| compound | symmetry | method | crystal density [g/cm³] | E_hull (compound itself excluded from the hull) [meV/atom] |
|---|---|---|---|---|
| cadmium manganese oxide (CdMn2O3) | Cc | r2SCAN+U | 5.24 | 38 |